compound, case, functional, remark, net Bader charge of the molybdenum atom in the ground state [e], "Bader charge on core-ionised Mo, counting the hole's positive charge [e]"
Mo(110) with one threefold-site O atom per two top-layer Mo atoms (2×1 periodicity), "surface Mo atom (bonded to 10 Mo, and to O of the adsorbate; 1.2 Å below the adsorbate-free surface's top heavy atom) beside reacted BuPO3H2 (split into C4H10O3P (on Mo) and H (on O)), at a coverage of 0.55/nm²", r2SCAN on r2SCAN+rVV10 geometries, other products may be lower, 0.29, -0.14